Within DFT-HSE06, Al on C's site next to B on C's site in C [Fd-3m] (charge +1, spin 1/2, about Cs symmetry, nucleus: C with 4 C at 1.50 to 1.55 Å, 1.5 Å from the atom with the most spin) (remark: probably depends on the cell's size) is found to have an isotropic ¹³C hyperfine coupling a of -8.73 MHz, an axial ¹³C hyperfine coupling b (A∥ = a + 2b) of 2.52 MHz, a net spin on the atom (in its Voronoi cell) of 0.010 electrons, a net s spin on the atom (in its PAW sphere) of -0.001 electrons and a net p spin on the atom (in its PAW sphere) of 0.006 electrons.
B on Si's site next to Mg on Si's site in 4H-SiC [P63mc] (4H polytype, charge +1, spin 1, on the quasi-cubic site of Si and the quasi-cubic site of Si, about C1 symmetry, nucleus: C with 3 Si at 1.86 to 1.87 Å and 1 Mg at 2.19 Å, 3.37 Å from the atom with the most spin) was studied in r2SCAN on HSE06 geometries (remark: in a test radical the isotropic part was over 25% off the all-electron value), where its isotropic ¹³C hyperfine coupling a equals 32.4 MHz and its axial ¹³C hyperfine coupling b (A∥ = a + 2b) equals 18.6 MHz.